Calculations on Nb5PdPt4 (#123) with r²SCAN yield a spectral width of the hyperbolic regime of 0.00 eV and an average interband contribution to Im(ε) in the 800–2500 nm range of 35. With r²SCAN, we obtain for BaPt2Ga (#194) a spectral width of the hyperbolic regime of 0.53 eV and an average interband contribution to Im(ε) in the 800–2500 nm range of 27. Calculations on ZrNi15Ge4 (#123) with r²SCAN yield a spectral width of the hyperbolic regime of 0.00 eV and an average interband contribution to Im(ε) in the 800–2500 nm range of 56. With r²SCAN, we obtain for Mg14NiZn (#38) a spectral width of the hyperbolic regime of 0.00 eV and an average interband contribution to Im(ε) in the 800–2500 nm range of 68. With r²SCAN, we obtain for Y4NbN5 (#79) a spectral width of the hyperbolic regime of 0.00 eV and an average interband contribution to Im(ε) in the 800–2500 nm range of 9.2. Calculations on HfZr5 (#189) with r²SCAN yield a spectral width of the hyperbolic regime of 0.00 eV and an average interband contribution to Im(ε) in the 800–2500 nm range of 43. With r2SCAN+rVV10, we obtain for La3SbN (#127) a spectral width of the hyperbolic regime of 0.00 eV and an average interband contribution to Im(ε) in the 800–2500 nm range of 27. Calculations on Mg5Rh6Bi (Cmmm) with r²SCAN yield a spectral width of the hyperbolic regime of 0.00 eV and an average interband contribution to Im(ε) in the 800–2500 nm range of 24. Calculations on Ca3IrC4 (#12) with r²SCAN yield a spectral width of the hyperbolic regime of 0.61 eV and an average interband contribution to Im(ε) in the 800–2500 nm range of 4.0. Calculations on CaPdGa2Al (#44) with r²SCAN yield a spectral width of the hyperbolic regime of 0.00 eV and an average interband contribution to Im(ε) in the 800–2500 nm range of 26. Calculations on Sr2Pd5P2 (#123) with r²SCAN yield a spectral width of the hyperbolic regime of 0.00 eV and an average interband contribution to Im(ε) in the 800–2500 nm range of 33. With r²SCAN, we obtain for SrCu3Ga2 (#63) a spectral width of the hyperbolic regime of 0.00 eV and an average interband contribution to Im(ε) in the 800–2500 nm range of 38. Calculations on BaNi2Cu (#166) with r²SCAN yield a spectral width of the hyperbolic regime of 0.19 eV and an average interband contribution to Im(ε) in the 800–2500 nm range of 18. Calculations on CeNiSi (#109) with r²SCAN yield a spectral width of the hyperbolic regime of 0.00 eV and an average interband contribution to Im(ε) in the 800–2500 nm range of 40. Calculations on La3Ni3Si (C2/m) with r²SCAN yield a spectral width of the hyperbolic regime of 0.00 eV and an average interband contribution to Im(ε) in the 800–2500 nm range of 39. With r²SCAN, we obtain for Hf4IrAs (#124) a spectral width of the hyperbolic regime of 0.00 eV and an average interband contribution to Im(ε) in the 800–2500 nm range of 40. With r²SCAN, we obtain for CaLaPd4Ga2 (#187) a spectral width of the hyperbolic regime of 0.00 eV and an average interband contribution to Im(ε) in the 800–2500 nm range of 27. With r²SCAN, we obtain for Na4AuTl (#69) a spectral width of the hyperbolic regime of 0.00 eV and an average interband contribution to Im(ε) in the 800–2500 nm range of 30. Calculations on LaHfNi2 (#123) with r²SCAN yield a spectral width of the hyperbolic regime of 0.00 eV and an average interband contribution to Im(ε) in the 800–2500 nm range of 30. With r²SCAN, we obtain for Mg6GaSn2 (#71) a spectral width of the hyperbolic regime of 0.00 eV and an average interband contribution to Im(ε) in the 800–2500 nm range of 5.1. Calculations on Zr2Pd2Cu2InGa (#115) with r²SCAN yield a spectral width of the hyperbolic regime of 0.00 eV and an average interband contribution to Im(ε) in the 800–2500 nm range of 26. With r²SCAN, we obtain for Sr3Ni4Cu2P6 (#71) a spectral width of the hyperbolic regime of 0.00 eV and an average interband contribution to Im(ε) in the 800–2500 nm range of 27. Calculations on Ti6MnP2 (P-62m) with r²SCAN yield a spectral width of the hyperbolic regime of 0.00 eV and an average interband contribution to Im(ε) in the 800–2500 nm range of 47. With r²SCAN, we obtain for CaLaZn2Ga2 (#164) a spectral width of the hyperbolic regime of 0.00 eV and an average interband contribution to Im(ε) in the 800–2500 nm range of 30. With r²SCAN, we obtain for Ni2SiP (#14) a spectral width of the hyperbolic regime of 0.00 eV and an average interband contribution to Im(ε) in the 800–2500 nm range of 27. With r²SCAN, we obtain for BaCuAg (I-4m2) a spectral width of the hyperbolic regime of 0.00 eV and an average interband contribution to Im(ε) in the 800–2500 nm range of 27. Calculations on BaMg9Ag3 (#12) with r²SCAN yield a spectral width of the hyperbolic regime of 0.00 eV and an average interband contribution to Im(ε) in the 800–2500 nm range of 51. With r²SCAN, we obtain for Pd3CuGe2 (#72) a spectral width of the hyperbolic regime of 0.00 eV and an average interband contribution to Im(ε) in the 800–2500 nm range of 32. With r²SCAN, we obtain for Ca2Ni3PtP4 (#115) a spectral width of the hyperbolic regime of 0.00 eV and an average interband contribution to Im(ε) in the 800–2500 nm range of 33. With r2SCAN+rVV10, we obtain for BaLaSe2 (#194) a spectral width of the hyperbolic regime of 0.00 eV and an average interband contribution to Im(ε) in the 800–2500 nm range of 5.2. Calculations on Sc6Ni2Rh (#71) with r²SCAN yield a spectral width of the hyperbolic regime of 0.00 eV and an average interband contribution to Im(ε) in the 800–2500 nm range of 34. With r²SCAN, we obtain for Sc2In3Al (Cmmm) a spectral width of the hyperbolic regime of 0.00 eV and an average interband contribution to Im(ε) in the 800–2500 nm range of 39.